formula	system	method	remark	result
transfer of the cyclo-C(CHCH₃)CHCHCHCH ligand from the Mo adatom of Mo(cyclo-C(CHCH₃)CHCHCHCH)* to the Mo(110) surface	-	rev-vdW-DF2	the barrier may be far too high, as the path may not begin at the reactant's lowest pose	Mo-C distance in the transition state (breaking bond) 2.71 Å; magnitude of the transition state's imaginary frequency (rigid slab) 22 cm-1; net Bader charge on the adsorbate in the transition state -1.12 e; zero-point correction to the forward barrier 0.03 eV
clean distorted cubic TaN(100) surface with an adsorbed Ru_5 cluster	without surface reaction	DFT (PBEsol)	the same calculation in r2SCAN+rVV10 missed its lab check; a soft, vacancy-free slab, unlike the real crystal	energy of the heaped or upright form less the flat-lying form -0.41 eV
gas-phase dissociative electron attachment e⁻ + Se(vinyl)Cl → Se(vinyl)⁻ + Cl	-	CCSD(T)//ωB97X-D3(BJ)	not checked against measurements	thermochemical threshold energy at 0 K 0.43 eV
reaction NH3* → NH2* + H* on Ru(0001) precovered with 1.9 chd per nm²	1.59 nm² cell, chd: 1,3-cyclohexadiene	harmonic transition-state theory on rev-vdW-DF2	this method missed its lab check on clean surfaces' barriers; any barrier to entering the layer is left out	log10 of the reaction probability per collision from the gas (300 °C, if the layer doesn't block it) -3.4